First-principles data

Pb2Zn2S3Te in Pm, on the lattice of Pb2Cd2S3Te by HSE06 hybrid DFT (remark: without LO-TO splitting) -> top zone-centre optical mode 277 1/cm